DFT-HSE06 predicts that orthorhombic In$_{2}$AlSb$_{3}$ in Pmmn (remark: doubtful: it includes the strain energy of another functional's geometry) has an energy of formation of 0.01 eV per atom.